DFT results

At the PBE+D3(BJ) level, the (11-20) surface of gallium aluminum antimonide (GaAl$_4$Sb$_5$) (space group #160) (4.3 Å thick film) (remark: doubtful: it includes the strain energy of another functional's geometry) shows a surface energy per unit area of 0.63 J/m2. At the PET-OMat-S+D3(BJ) (machine-learned potential) level, a Pt$_2$Zr$_2$GeSi(11-20) slab (space group #160) (4.4 Å thick film) shows a surface energy per unit area of 2.17 J/m2. At the PBEsol level, the (11-20) surface of tungsten phosphide (WP) (space group #187) (4.8 Å thick film) shows a surface energy per unit area of 2.46 J/m2. According to PET-OMat-S (machine-learned potential), a TaNSe(001) slab (space group #14) (8.4 Å thick film) has a surface energy per unit area of 0.94 J/m2. According to optB88-vdW, the (100) surface of platinum germanide (Pt$_2$Ge$_3$) (space group #62) (8.2 Å thick film) (remark: doubtful: it includes the strain energy of another functional's geometry) has a surface energy per unit area of 1.62 J/m2. At the PET-OMat-S (machine-learned potential) level, the (100) surface of strontium zirconium titanium oxide (Sr$_2$ZrTiO$_6$) (space group #87) (5.7 Å thick film) shows a surface energy per unit area of 0.82 J/m2. At the PBE level, the (001) surface of indium scandium oxide (InScO$_3$) (space group #12) (6.6 Å thick film) shows a surface energy per unit area of 0.66 J/m2. According to revPBE+D3(BJ), the (11-20) surface of In2PSb (space group P3m1) (8.9 Å film) (remark: doubtful: it includes the strain energy of another functional's geometry) has a surface energy per unit area of 0.58 J/m2. At the r2SCAN level, the (11-20) surface of potassium bismuth sulfide (KBiS$_2$) (space group #166) (10.4 Å thick film) shows a surface energy per unit area of 0.49 J/m2. According to PBE, a TiSc$_2$SiO$_7$(010) slab (space group #8) (8.7 Å thick film) (remark: doubtful: it includes the strain energy of another functional's geometry) has a surface energy per unit area of 1.15 J/m2. According to PBE, an In$_5$P$_3$As$_2$(010) slab (space group #8) (4.3 Å thick film) has a surface energy per unit area of 0.42 J/m2. According to r2SCAN, an intermetallic Na$_3$Bi(110) slab (space group #225) (16.1 Å thick film) has a surface energy per unit area of 0.38 J/m2.